Simulation summary

Compound, Space group, System, Functional, Remark, Result, experiment
cubic Y2O3, Ia-3, "substitutional F on the O site adjacent to substitutional Al on the Y site (F_O–Al_Y), in its lowest form at each charge", r2SCAN, its two charges lie on unlike sites or axes; not checked against measurements, acceptor level (0/-1) above E_v 4.45 eV; pressure derivative of the (0/-1) level position above the valence-band maximum 76 meV/GPa; pressure derivative of the (0/-1) level depth below the conduction-band minimum -48 meV/GPa, -
zinc-blende BP, F-43m, substitutional F on the P site (F_P), HSE06, a charge may not be stable, double donor level (+2/+1) above E_v 0.11 eV; double donor level (+2/+1) below E_c 1.86 eV, -
cristobalite-like GeSe2, I-42d, Ta interstitial defect (Ta_i), DD-RSH-CAM, "a lower state may be missing; spin-orbit coupling matters here, and is left out; less sure for a partly filled d or f shell; a charge may not be stable; an unsure finite-size correction; this method missed its lab check", transition level (-4/-5) above E_v 2.76 eV; transition level (-4/-5) below E_c 0.09 eV, -
β-Si3N4, P63/m, "substitutional Al on the Si site adjacent to substitutional Al on the Si site (Al_Si–Al_Si), in its lowest form at each charge", HSE06, not checked against measurements, acceptor level (0/-1) above E_v 0.55 eV; pressure derivative of the (0/-1) level position above the valence-band maximum 18 meV/GPa; pressure derivative of the (0/-1) level depth below the conduction-band minimum -4 meV/GPa, -
zinc-blende BN, -, "substitutional Mn on the B site (Mn_B), net spin 3 μB at charge +1 and 4 μB at charge 0, in a metastable form at charge +1", DD-r²SCAN, -, donor level (+1/0) above E_v 1.87 eV; donor level (+1/0) below E_c 4.81 eV, -
P on Cl's site in free-standing monolayer BiOCl, -, -, r²SCAN+rVV10, the same atoms are lower as another defect; one charge is never the lowest in HSE06 (negative U); such values missed their lab check, acceptor level (0/-1) above E_v 1.56 eV; acceptor level (0/-1) below E_c 1.63 eV; defect level ε(0/-1) with respect to the vacuum level -6.15 eV, -
α-quartz SiO2, -, "H interstitial defect adjacent to substitutional C on the Si site (H_i–C_Si), net spin 1 μB at charge 0 and 0 μB at charge -1, in a metastable form at charge -1", DD-r²SCAN, it has rearranged away from the named sites; one charge is never the lowest (negative U), acceptor level (0/-1) above E_v 8.09 eV; acceptor level (0/-1) below E_c 2.50 eV, -
zinc-blende ZnTe, -, As interstitial defect (As_i), DD-RSH-CAM, "a lower state may be missing; spin-orbit coupling matters here, and is left out; this method missed its lab check", transition level (+1/-1) above E_v 1.28 eV; transition level (+1/-1) below E_c 1.52 eV, -
zinc-blende InP, -, "In-site vacancy adjacent to substitutional Se on the P site (V_In–Se_P), in its lowest form at each charge", r2SCAN, the spin is unsure, acceptor level (0/-1) above E_v 0.23 eV; pressure derivative of the (0/-1) level position above the valence-band maximum -18 meV/GPa; pressure derivative of the (0/-1) level depth below the conduction-band minimum 103 meV/GPa, -
m-ZrO2, -, "substitutional Ni on the Zr site (Ni_Zr), net spin 2 μB at charge 0 and 1 μB at charge -1", r2SCAN, the same atoms are lower as another defect; the spin is unsure; this method missed its lab check, acceptor level (0/-1) above E_v 0.35 eV; acceptor level (0/-1) below E_c 3.80 eV, -
ferroelectric LiNbO3, -, substitutional Fe on the Nb site (Fe_Nb), r²SCAN with HSE06 band edges, less sure for a partly filled d or f shell; the host's gap is unsure; this method missed its lab check, triple acceptor level (-2/-3) above E_v 4.13 eV; triple acceptor level (-2/-3) below E_c 0.90 eV, -
hexagonal GaN, -, "Ga interstitial adjacent to substitutional Cd on the Ga site (Ga_i–Cd_Ga), in its lowest form at each charge", DD-r²SCAN, not checked against measurements, transition level (+2/0) above E_v 3.03 eV; pressure derivative of the (+2/0) level position above the valence-band maximum 14 meV/GPa; pressure derivative of the (+2/0) level depth below the conduction-band minimum 24 meV/GPa, -
α-Al2O3, -, "substitutional Ag on the Al site (Ag_Al), net spin 0 μB at charge +2 and 1 μB at charge +1", HSE06, -, double donor level (+2/+1) above E_v 0.77 eV; double donor level (+2/+1) below E_c 7.34 eV, -
an extra Sb atom in amorphous Si3N4, -, mean over cells' lowest sites, r²SCAN+rVV10 on r²SCAN geometries, not checked against measurements; a learned potential made the glass; the guest binds to a flaw of the glass in some cells; charge or spin leaves the guest in some cells, acceptor level (0/-1) above E_v 1.81 eV, -
zinc-blende CdTe, -, substitutional Bi on the Te site (Bi_Te), r²SCAN+rVV10 with HSE06 band edges + a polaron self-interaction correction, "spin-orbit coupling matters here, and is left out; may be too deep; a charge may not be stable; this method missed its lab check", acceptor level (0/-1) above E_v 0.70 eV; acceptor level (0/-1) below E_c 0.87 eV, "CdTe (F-43m): defect level above the valence band = 0.3 eV (single crystal, for Bi, acceptor, presumed Bi on Te site), defect level above the valence band = 0.3 eV (single crystal, for Bi, acceptor, presumed Te site)"
extra Ge atom in amorphous sp²-bonded BN, -, mean over cells' lowest sites, HSE06 on r²SCAN geometries, not checked against measurements; the glass is a bond-switching model; the guest binds to a flaw of the glass in some cells, transition level (+2/0) above E_v 1.21 eV, -